[r2SCAN+rVV10] clean TiN(100), reaction C4H9S* → C4H9* + S* at a full inhibitor layer of butanethiol (bound by BuSH → C4H9S* + ½ H2; 5.6 per nm²), 1.78 nm² surface unit cell: Bader charge of the reacting Ti atom at the transition state = 1.92 e, Bader charge of the reacting C atom at the transition state = -0.34 e, Bader charge of the reacting S atom at the transition state = -0.76 e
[r2SCAN+rVV10] TiO2(101) (anatase, clean surface), etch step PF3(g) → F (on 1 Ti) + PF2 (on 1 O and 1 Ti) (PF3 breaking its P-F bond), 1.16 nm² supercell (remark: charges from the smooth valence density): Bader charge of the reacting Ti atom at the transition state = 2.36 e, Bader charge of the reacting O atom at the transition state = -1.20 e, Bader charge of the reacting P atom at the transition state = 2.29 e, Bader charge of the reacting F atom at the transition state = -0.73 e